ZrZnAl2 [I4/mmm]; r²SCAN; average volume per atom: 17.1 Å³ per atom
CsTlC4O4 [Cm]; r²SCAN; average volume per atom: 17.7 Å³ per atom
CsIr2P2 [I4/mmm]; r²SCAN; average volume per atom: 22.5 Å³ per atom
Zr5Os [C2/m]; r²SCAN; average volume per atom: 21.2 Å³ per atom